- tetragonal ordered Ba0.25Ca0.75O (P4/mmm): SevenNet-l3i5+D3(BJ) (machine-learned potential) (remark: without LO-TO splitting) highest phonon wavenumber at q = 0 (without LO–TO splitting) 480 cm-1
- rhombohedral Ag2Cu3Ge (R-3m): WC calculated bandgap 0.00 eV
- monoclinic InTe (Cm): rVV10 highest Γ-point phonon frequency of the simulation cell 190.3 cm-1
- orthorhombic TaMo3 (Immm): r²SCAN distance from Ta to its farthest first-shell neighbor 2.787 Å
- orthorhombic Hf3WO8 (Immm): HSE formation energy per atom -3.03 eV/atom
- orthorhombic Al6ZrSn (Amm2): GAM (remark: doubtful) N(E) within ~0.2 eV of E_F 0.467 states/eV per atom
- rhombohedral Be2Zn3SSe4 (R3m): SevenNet-0 (machine-learned potential) bulk modulus K 66 GPa
- monoclinic ordered Mg0.5Zn0.5S0.25Te0.5Se0.25 (Pm): r²SCAN static relative permittivity 8.8
- hexagonal KAlO2 (P63/mmc): r2SCAN+D3(BJ)-ATM lowest ω_opt(Γ) (< 0 if imaginary) 97.84 cm-1, ε_∞ (isotropic average) 3.051, orientationally averaged refractive index in the long-wavelength limit 1.747, optical anisotropy Δn (n_e − n_o) 0.019; vs experimental value: KAlO2 (cubic, Fd-3m): refractive index = 1.603 (single crystal, at 589 nm)
- Ta3HfC4 (Pmmm): PET-MAD-S 1.6 (machine-learned potential) lowest ω_opt(Γ) (< 0 if imaginary) 75.25 cm-1
- monoclinic KAgZn3O4 (Cm), ε_biax = +2.4% in the (010) plane, all other strains zero: r²SCAN calculated E_g (direct) 0.629 eV
- tetragonal MgSc2In (P4/mmm): HSE calculated bandgap 0.00 eV